Simulation summary

Zn₂SnSiP₄(101) surface (space group I-4), outermost layer Zn, subsurface P, from the bulk band edges by HSE06 => electron affinity (EA) 3.56 eV
Nb₃Cl₈(0001) surface (space group P-3m1), outermost layer 3 Cl, subsurface Cl, from the bulk band edges by r2SCAN+rVV10 => electron affinity (EA) 4.41 eV
C₁₄H₁₂Br₂N₂Pb(20-1) surface (space group C2/c), outermost layer Br (out of HBr), subsurface H, H, H (out of HBr), PbC₁₄N₂H₆, HBr, H, H, H, H, HBr and PbC₁₄N₂H₆, from the bulk band edges by r2SCAN+rVV10 => electron affinity (EA) 3.90 eV
Al4B6O15 (space group R3), (10-10) surface, ending in 2 O over B3O3 (out of B4O4), Al, B, O, 2 O (out of BO2) and O, from the bulk band edges by r²SCAN => electron affinity (EA) 1.36 eV
Ba₃SiS₅(100) surface (space group Pnma), outermost layer Ba, subsurface S and 2 S, from the bulk band edges by r2SCAN+rVV10 => electron affinity (EA) 1.19 eV
CsCd₄As₃(001) surface (space group P4/mmm), outermost layer a half-occupied layer of Cs, subsurface As, from the bulk band edges by HSE06 => electron affinity (EA) 1.28 eV
FeSi₆₄(110) surface (space group P-43m), outermost layer 16 Si, subsurface FeSi₁₆, from the bulk band edges by r²SCAN => electron affinity (EA) 4.56 eV
Sc₂(CN₂)₃(10-11) surface (space group R-3c), outermost layer CN₂, subsurface N, from the bulk band edges by r²SCAN => electron affinity (EA) 3.67 eV
tetracalcium phosphate (Ca₄O(PO₄)₂), (100) face, outermost layer Ca (out of CaO), subsurface Ca, O (out of CaO), 2 O and O, from the bulk band edges by r²SCAN => electron affinity (EA) -0.20 eV
CdAl₄Sb₄S(01-120) surface (space group R3m), outermost layer a half-occupied layer of CdS, subsurface Al₄Sb₄, from the bulk band edges by r2SCAN+rVV10 => electron affinity (EA) 3.97 eV
Sr₂CaO₃(10-11) surface (space group P-3m1), outermost layer a half-occupied layer of Sr, subsurface O and Sr, from the bulk band edges by r²SCAN => electron affinity (EA) -0.40 eV
hexagonal Dy₂O₃(10-11) surface, outermost layer a half-occupied layer of O, subsurface Dy, from the bulk band edges by r²SCAN (remark: 4f levels left out) => electron affinity (EA) 1.52 eV
Sr₆Sc₂Al₄O₁₅(100) surface (space group C2), outermost layer Sr, subsurface O, from the bulk band edges by HSE06 => electron affinity (EA) -2.38 eV
Ag₂ScGaSe₄(110) surface (space group I-4), outermost layer Se, subsurface AgSc, from the bulk band edges by r2SCAN+rVV10 => electron affinity (EA) 5.03 eV
ReOF4 (space group C2/c), (100) surface, ending in 2 F over OF, from the bulk band edges by HSE06 => electron affinity (EA) 5.22 eV
KPdPS₄(001) surface (space group P4₂/mnm), outermost layer a half-occupied layer of K, subsurface S, from the bulk band edges by r2SCAN+rVV10 => electron affinity (EA) 2.60 eV
SbAs₃Se₆(10-1) surface (space group P2₁/m), outermost layer Se, subsurface As, Se and As, from the bulk band edges by HSE06 => electron affinity (EA) 4.38 eV
orthorhombic Ag₈SnSe₆(110) surface, outermost layer Se, subsurface Ag, Ag and Ag, from the bulk band edges by HSE06 => electron affinity (EA) 5.00 eV
FeSeS(010) surface (space group Pmn2₁), outermost layer Se, subsurface Fe, from the bulk band edges by HSE06 => electron affinity (EA) 3.59 eV
CrPSe₃(001) surface (space group P2₁/m), outermost layer PSe, subsurface 2 Se, from the bulk band edges by HSE06 => electron affinity (EA) 4.39 eV
Cu₂ZnSiTeS₃(110) surface (space group Cm), outermost layer a half-occupied layer of Zn, subsurface S, from the bulk band edges by r²SCAN => electron affinity (EA) 4.25 eV
MgZn3O4 (space group Cm), (010) surface, ending in MgZn3O4 over MgZn3O4, from the bulk band edges by r²SCAN => electron affinity (EA) 4.15 eV
CaMoSiO₅(100) surface (space group C2/c), outermost layer O, subsurface O and CaMoSiO, from the bulk band edges by HSE06 => electron affinity (EA) 3.98 eV
C12H12Dy2N2O16 (space group P-1), (100) surface, ending in H (out of CH2O) over CH, H (out of HN), H, H, half a plane of O, H, N (out of HN), C (out of CH) and C, from the bulk band edges by r2SCAN+rVV10 (remark: 4f levels left out) => electron affinity (EA) 2.06 eV
Sr₂MgRhO₆(101) surface (space group I4/m), outermost layer a half-occupied layer of Mg, subsurface O, from the bulk band edges by HSE06 => electron affinity (EA) 4.01 eV
skutterudite Co₂Ge₃S₃(01-12) surface, outermost layer a half-occupied layer of S, subsurface Ge, from the bulk band edges by r²SCAN => electron affinity (EA) 3.97 eV
TlTbS₂(0001) surface (space group R-3m), outermost layer a half-occupied layer of Tl, subsurface S, from the bulk band edges by HSE06 (remark: 4f levels left out) => electron affinity (EA) 2.04 eV
cubic antiperovskite Ca₃SiO(100) surface, outermost layer a half-occupied layer of Ca₂O, subsurface CaSi, from the bulk band edges by HSE06 (remark: The ionisation energy lies outside the usual range, so it may be wrong) => electron affinity (EA) 1.07 eV
GaO(001) surface (space group P4₁2₁2), outermost layer Ga, subsurface O, from the bulk band edges by HSE06 => electron affinity (EA) 1.59 eV
K2MnF6 (space group Fm-3m), (111) surface, ending in K over 3 F, from the bulk band edges by HSE06 => electron affinity (EA) 3.77 eV
Sr₃VO₆(110) surface (space group Cmc2₁), outermost layer O, subsurface Sr and O, from the bulk band edges by HSE06 => electron affinity (EA) 2.92 eV
Mg₃Nb₂O₈(010) surface (space group Cmce), outermost layer O, subsurface MgNb, from the bulk band edges by HSE06 => electron affinity (EA) 3.50 eV